First-principles data

Crystal; Symmetry; Functional; Result
Mn3Zn2Tl; P4/mmm; PBE; "electronic DOS in a window of about ±0.2 eV centered on the Fermi energy 0.679 states/eV per atom; spin polarisation of the electronic states near the Fermi level -41.26 %; largest on-site spin moment 3.503 μB"
Ti2CN; #156; GFN1-xTB (tight binding); volume per atom 9.5 Å3/atom